{"compound": "Si(100)-(2×1), with one F on each dimer atom", "system": "one impact of a neutral 25 eV Kr atom, incident along the normal, on a line that passes 1.31 Å from Si 2.5 Å below the top and 0.63 Å from Si 3.9 Å below the top, slab at 0 K, at the moment of the greatest force on the projectile", "method": "r2SCAN+rVV10 on r2SCAN geometries", "remark": "not checked against measurements; one trajectory, not a mean", "potential energy (relative to the slab at rest and the projectile far away) [eV]": 10.01}